Compound	Case	Functional	Remark	Result
the aqueous cleavage of the Si-Si bond of SiH(OSiH3)2-SiH3 (a cluster model of silicon's native oxide) by water	3 further explicit waters, in pure water, associative path	ωB97M-V/SMD//B3LYP-D4	this method missed its lab check	ΔG(separated reactants → reactant complex) at 25 °C 27.6 kJ mol⁻¹; relative Gibbs free energy of TS1 (Si-O bond forming and 2 H transfers, 25 °C, separated reactants set to zero) 82.2 kJ mol⁻¹; ΔG of the first intermediate (adduct) vs. separated reactants at 25 °C 74.8 kJ mol⁻¹; G_rel of the second TS (Si–Si bond rupture, 25 °C, zero at the isolated reactants) 99.5 kJ mol⁻¹; free energy of intermediate 2, with the bond cleaved and a new group on the centre, relative to the isolated reactants at 25 °C 65.7 kJ mol⁻¹; Gibbs free energy of the product complex relative to the separated reactants at 25 °C -107.2 kJ mol⁻¹
aqueous cleavage of the Zn-O bond of Zn(OH)(H2O)2-OGa(OH)2(H2O) (a cluster model of an oxide of In, Ga, Zn or Sn, such as IGZO or ITO) by HF with H3O⁺	3 further explicit waters, etchant at 1 mol/L, its parts already together, a path on which the metal first binds the new group	ωB97M-V/C-PCM//B3LYP-D4	this method missed its lab check; includes the metal's uptake of water; the metal may hold too few waters; forms with a further bridge, which can be much lower, were left out	ΔG(separated reactants → reactant complex) at 25 °C -85.1 kJ mol⁻¹; activation free energy from the separated reactants to the first transition state (Zn–F bond formation) at 25 °C -56.0 kJ mol⁻¹; ΔG(separated reactants → intermediate) at 25 °C, with the bond still intact and a new ligand other than water on the metal -87.5 kJ mol⁻¹; G(TS2) − G(separated reactants) for the Zn–O bond-breaking step at 25 °C -75.7 kJ mol⁻¹; Gibbs free energy of the product complex relative to the separated reactants at 25 °C -77.9 kJ mol⁻¹
aqueous reaction in which the HO₂⁻ anion oxidizes the gallium–arsenic bond of the GaAs model cluster Ga(OH)₂(H₂O)-AsH₂	3 further explicit waters, etchant at 1 mol/L, multistep oxidation	LC-ωPBE-D3(BJ)/SMD//B3LYP-D4	this method missed its lab check; includes the metal's uptake of water; the metal may hold too few waters	ΔG(separated reactants → reactant complex) at 25 °C -37.9 kJ mol⁻¹; Gibbs energy of the first transition state relative to the separated reactants (As-O forms, O-O breaks and 2 H transfers, 25 °C) 78.8 kJ/mol; Gibbs energy of the first intermediate relative to the separated reactants (with the bond whole and no new group other than water on the metal after the oxidant has split, 25 °C) -302.3 kJ/mol; free energy of the second transition state (formation of the Ga–O bond) relative to the isolated reactants at 25 °C -270.8 kJ mol⁻¹; Gibbs energy of the second intermediate relative to the separated reactants (with the bond whole and a new group other than water on the metal after the oxidant has split, 25 °C) -278.1 kJ/mol; Gibbs energy ΔG at 25 °C of the third TS referenced to the separated reactants (Ga–As bond rupture accompanied by 2 hydrogen transfers) -264.2 kJ mol⁻¹
aqueous Si-O scission with OH⁻ as the etching species (Si(OH)₂F-OSi(OH)₃ cluster for SiO₂)	3 further explicit waters, etchant at 1 mol/L, associative path	PBE0-D3(BJ)/SMD//B3LYP-D4	this method missed its lab check	ΔG(separated reactants → reactant complex) at 25 °C -41.2 kJ mol⁻¹; ΔG at 25 °C from the separated reactants to the first transition state (Si–O bond formation with hydrogen transfer) -6.5 kJ mol⁻¹; free energy ΔG of the reaction intermediate referenced to infinitely separated reactants (adduct, 25 °C) -34.9 kJ mol⁻¹; G(TS2) − G(separated reactants) for the Si–O bond-breaking step at 25 °C 3.6 kJ mol⁻¹; Gibbs free energy of the product complex relative to the separated reactants at 25 °C -26.9 kJ mol⁻¹
Si–N bond cleavage in Si(OSiH₃)₂(OH)-NHSiH₃ (silicon oxynitride cluster model) by H2O in aqueous solution	3 further explicit waters, in pure water, associative path	ωB97M-V/C-PCM//B3LYP-D4	this method missed its lab check	ΔG(separated reactants → reactant complex) at 25 °C 10.5 kJ mol⁻¹; activation free energy from the separated reactants to the first transition state (Si–O bond formation) at 25 °C 52.6 kJ mol⁻¹; ΔG of the first intermediate (adduct) vs. separated reactants at 25 °C 52.7 kJ mol⁻¹; free energy of intermediate 2 (an adduct) with respect to the isolated reactants at 25 °C 92.1 kJ mol⁻¹; ΔG(INT3, adduct) vs. separated reactants at 25 °C 27.1 kJ mol⁻¹; Gibbs free energy of the product complex relative to the separated reactants at 25 °C -15.2 kJ mol⁻¹
the aqueous cleavage of the Si-Ge bond of SiHF2-GeH3 (a cluster model of SiGe) by water	3 further explicit waters, in pure water, associative path	PBE0-D3(BJ)/SMD//B3LYP-D4	this method missed its lab check	ΔG(separated reactants → reactant complex) at 25 °C 22.6 kJ mol⁻¹; relative Gibbs free energy of TS1 (Si-O bond forming and 2 H transfers, 25 °C, separated reactants set to zero) 43.2 kJ mol⁻¹; free energy ΔG of the reaction intermediate referenced to infinitely separated reactants (adduct, 25 °C) 23.6 kJ mol⁻¹; Gibbs free energy of TS2 (Si–Ge bond cleavage with 2 H transfers) relative to the separated reactants at 25 °C 65.1 kJ mol⁻¹; Gibbs free energy of the product complex relative to the separated reactants at 25 °C -77.8 kJ mol⁻¹
the aqueous oxidation of the Si-Si bond of Si(SiH3)2F-SiH3 (a cluster model of silicon) by HO2⁻	3 further explicit waters, etchant at 1 mol/L, multistep oxidation	LC-ωPBE-D3(BJ)/SMD//B3LYP-D4	this method missed its lab check	ΔG(separated reactants → reactant complex) at 25 °C 21.7 kJ mol⁻¹; ΔG of the first intermediate (adduct) vs. separated reactants at 25 °C 19.7 kJ mol⁻¹; Gibbs energy of the second transition state relative to the separated reactants (Si-O forms and Si-O breaks, 25 °C) 26.2 kJ/mol; Gibbs energy of the second intermediate relative to the separated reactants (with the bond whole, 25 °C) 18.4 kJ/mol; Gibbs energy of the third transition state relative to the separated reactants (Si-O forms and Si-O breaks, 25 °C) 25.2 kJ/mol; ΔG(INT3, adduct) vs. separated reactants at 25 °C -24.9 kJ mol⁻¹
wet-chemical oxidation of SiGe by aqueous H₂O₂ as modeled at the Ge-Ge bond of the GeH(SiH₃)₂-GeH₃ cluster	3 further explicit waters, etchant at 1 mol/L, one-step oxidation	LC-ωPBE-D3(BJ)/SMD//B3LYP-D4	this method missed its lab check	ΔG(separated reactants → reactant complex) at 25 °C 28.3 kJ mol⁻¹; Gibbs energy of the transition state relative to the separated reactants (2 Ge-O bonds form, Ge-Ge breaks, O-O breaks and 4 H transfers, 25 °C) 216.2 kJ/mol; Gibbs free energy of the product complex relative to the separated reactants at 25 °C -315.5 kJ mol⁻¹